Simulation summary

We ran r2SCAN + a Boltzmann size-effect model on Ta3AlC2 MAX phase ((11-20)-oriented single crystal, current direction [1-100], completely diffuse boundary scattering at the surfaces) (remark: not checked against measurements; its bulk resistivity comes from a calculation that missed its lab check) and found that its 295 K resistivity of a 5 nm-thick film is 90.4 uOhm cm, its 295 K resistivity of a 10 nm-thick film is 60.0 uOhm cm and its 295 K resistivity of a 20 nm-thick film is 42.7 uOhm cm.